Q: What does HSE06 give for Hf$_2$IrCuGe$_2$ (space group #122)?
A: The atomic volume is 18.2 Å³ per atom.

Q: What does r²SCAN+rVV10 give for a (010) slab of Ga$_2$GeAs$_2$ (space group #44)?
A: The surface energy is 0.84 J m-2.